First-principles data

Compound	Symmetry	System	Functional	Remark	Specific surface energy [J/m²]
Li2MgZrO4	I-4m2	(100) surface, 6.3 Å film	MACE-MPA-0 (machine-learned potential)	-	0.81
C14 ScMn2	P63/mmc	(10-10) surface, 4.2 Å film	RPBE	doubtful: it includes the strain energy of another functional's geometry	2.09